Computed values

| Compound | Symmetry | Method | Result |
|---|---|---|---|
| N1 Si2 Th1 V2 | P4/mmm | DFT (r2SCAN) | energy of formation -0.97 eV per atom |
| Pb2ZrO4 | P42/mbc | DFT (r2SCAN) | volume 18.3 Å³ per atom |
| Ag12 Cd5 Se12 Si1 Sn5 Tc1 Te12 | C2 | r²SCAN+rVV10 | largest atomic moment 3.16 μB; magnetisation 0.00 T; size of the spin polarisation at Fermi level 0.00 %; lead of parallel spins over the best other order -13 meV per magnetic atom |
| ordered Hg0.5Zn0.5Se0.75S0.25 | C2 | r²SCAN+rVV10 | binding energy of a hydrogen-like donor 3.6 meV; orbital radius of a hydrogen-like donor 128.1 Å; static permittivity that screens a point charge 15.5 |
| C1 Ta1 Zr1(100) surface | F-43m | DFT (r2SCAN) | surface energy 2.00 J/m² |
| La4 N39 Ti26 | P1 | DFT (r2SCAN) | largest atomic moment 0.24 μB; magnetisation 0.00 T; lead of parallel spins over the best other order -1 meV per magnetic atom |
| As16 B1 In15 | I-43m | HSEsol | calculated band gap 0.50 eV |
| Ba32Ga12O | P1 | r²SCAN+rVV10 | density 4.69 g/cm³; energy above competing phases 15 meV/atom; cohesive energy 2.84 eV/atom; states at Fermi level 0.52 per eV per atom |
| Be1 Cd1 Po2 | I-42d | r²SCAN+rVV10 | shear modulus 20 GPa; Young's modulus 52 GPa |
| Ba3 Ge2 Se2 | Amm2 | r²SCAN+rVV10 | net moment 0.00 μB per atom |
| F1 O5 Re2 | P4/mmm | DFT (r2SCAN) | bulk modulus 229 GPa |
| N4 Si2 W1 | R3m | DFT (r2SCAN) | energy of formation -1.10 eV per atom |